Simulation summary

Calculations on Th(C2O4)2·2H2O (C2/c, No. 15) with r²SCAN+rVV10 yield a hole density of states mass of 7.3 m_e, an effective density of valence states at 300 K of 4.9e+20 per cm³ and a distance to the next valence band of 0.00 eV.

Calculations on C10H8Er2N4O14S (C2/c, No. 15) with r²SCAN+rVV10 yield a hole density of states mass of 4.4 m_e, an effective density of valence states at 300 K of 2.3e+20 per cm³ and a distance to the next valence band of 0.00 eV.

With r²SCAN+rVV10, we obtain for ordered Ta0.25Nb0.75Se2 (Pm, No. 6) a hole density of states mass of 6.4 m_e, an effective density of valence states at 300 K of 4.1e+20 per cm³ and a distance to the next valence band of its spin of 0.01 eV.

With r²SCAN+rVV10, we obtain for PbTiO3 (C2/m) a hole density of states mass of 4.5 m_e, an effective density of valence states at 300 K of 2.4e+20 per cm³ and a distance to the next valence band of 0.15 eV.

With r²SCAN+rVV10, we obtain for Ca(ClO2)2 (Ccce) a hole density of states mass of 6.4 m_e, an effective density of valence states at 300 K of 4.1e+20 per cm³ and a distance to the next valence band of 0.00 eV.

With r²SCAN+rVV10, we obtain for Cl6IrSc (C2, No. 5) a hole density of states mass of 4.4 m_e, an effective density of valence states at 300 K of 2.3e+20 per cm³ and a distance to the next valence band of 0.12 eV.

Calculations on FeHfBr6 (C2/c) with r²SCAN+U+rVV10 yield a hole density of states mass of 8.3 m_e, an effective density of valence states at 300 K of 6e+20 per cm³ and a distance to the next valence band of its spin of 0.22 eV.

With r²SCAN+rVV10, we obtain for Bi2F12Mg (P-1, No. 2) a hole density of states mass of 13 m_e, an effective density of valence states at 300 K of 1.1e+21 per cm³ and a distance to the next valence band of 0.00 eV.

Calculations on NbVS4 (Pm) with r²SCAN+rVV10 yield a hole density of states mass of 4.8 m_e, an effective density of valence states at 300 K of 2.6e+20 per cm³ and a distance to the next valence band of its spin of 0.02 eV.

Calculations on InSCl (P21/c) with r²SCAN+rVV10 yield a hole density of states mass of 4.3 m_e, an effective density of valence states at 300 K of 2.3e+20 per cm³ and a distance to the next valence band of 0.00 eV.

Calculations on Br6Mg2V (C2/m, No. 12) with r²SCAN+U+rVV10 yield a hole density of states mass of 15 m_e, an effective density of valence states at 300 K of 1.5e+21 per cm³ and a distance to the next valence band of its spin of 0.00 eV.

Calculations on BCdF4I (C2/m, No. 12) with r²SCAN+rVV10 yield a hole density of states mass of 3.6 m_e, an effective density of valence states at 300 K of 1.7e+20 per cm³ and a distance to the next valence band of 0.44 eV.

With r²SCAN+rVV10, we obtain for C10H8N2O6V2Zn (P-1) a hole density of states mass of 7.1 m_e, an effective density of valence states at 300 K of 4.7e+20 per cm³ and a distance to the next valence band of 0.10 eV.

Calculations on At4PbSn (P2/m, No. 10) with r²SCAN+rVV10 yield a hole density of states mass of 0.73 m_e, an effective density of valence states at 300 K of 1.6e+19 per cm³ and a distance to the next valence band of 0.70 eV.

With r²SCAN+rVV10, we obtain for BrPoRh (C2/m, No. 12) a hole density of states mass of 1.7 m_e, an effective density of valence states at 300 K of 5.4e+19 per cm³ and a distance to the next valence band of 0.32 eV.

With r²SCAN+rVV10, we obtain for PuSe2IBr (P-1) a hole density of states mass of 9.8 m_e, an effective density of valence states at 300 K of 7.7e+20 per cm³ and a distance to the next valence band of its spin of 0.08 eV.

With r²SCAN+rVV10, we obtain for GaSbS3 (Pnma) a hole density of states mass of 5.3 m_e, an effective density of valence states at 300 K of 3.1e+20 per cm³ and a distance to the next valence band of 0.00 eV.

With r²SCAN+rVV10, we obtain for IrI2Br (C2/m) a hole density of states mass of 3.3 m_e, an effective density of valence states at 300 K of 1.5e+20 per cm³ and a distance to the next valence band of 0.31 eV.

With r²SCAN+rVV10, we obtain for C7H9N2NaO6 (P-1, No. 2) a hole density of states mass of 8.1 m_e, an effective density of valence states at 300 K of 5.8e+20 per cm³ and a distance to the next valence band of 0.62 eV.

Calculations on IOV (Pmmn, No. 59) with r²SCAN+U+rVV10 yield a hole density of states mass of 3.1 m_e, an effective density of valence states at 300 K of 1.4e+20 per cm³ and a distance to the next valence band of its spin of 0.00 eV.

With r²SCAN+rVV10, we obtain for CrO2F2 (chromium difluoride dioxide) (P21/c, No. 14) a hole density of states mass of 25 m_e, an effective density of valence states at 300 K of 3.2e+21 per cm³ and a distance to the next valence band of 0.00 eV.

With r²SCAN+rVV10, we obtain for NaSeBr4 (P-1) a hole density of states mass of 1.9 m_e, an effective density of valence states at 300 K of 6.3e+19 per cm³ and a distance to the next valence band of its spin of 0.82 eV.

Calculations on Cl6Mg2Ni (C2/m, No. 12) with r²SCAN+U+rVV10 yield a hole density of states mass of 4.8 m_e, an effective density of valence states at 300 K of 2.6e+20 per cm³ and a distance to the next valence band of its spin of 0.05 eV.

Calculations on FeGeOTe (Pbcm, No. 57) with r²SCAN+rVV10 yield a hole density of states mass of 1.2 m_e, an effective density of valence states at 300 K of 3.2e+19 per cm³ and a distance to the next valence band of its spin of 0.05 eV.